Simulation summary

Compound	Symmetry	Case	Method	Result
c-In2O3	-	pair made of N substituting for O and N substituting for O (NO–NO), charge +3, spin 1/2, about C1 symmetry, nucleus: In with 5 O at 2.08 to 2.17 Å, 2.75 Å from the atom with the most spin	r2SCAN on HSE06 geometries	NQCC of ¹¹⁵In 218 MHz; N↑ − N↓ in the atom's Voronoi cell 0.006 electrons
InGaZnO4	P2/m	Os on Ga's site, Ga and Zn ordered in rows, charge +2, spin 1/2, about Cs symmetry, nucleus: In with 6 O at 2.15 to 2.28 Å, 3.72 Å from the atom with the most spin	HSE06	NQCC of ¹¹⁵In 202 MHz; electric field gradient asymmetry parameter 0.51; N↑ − N↓ in the atom's Voronoi cell 0.000 electrons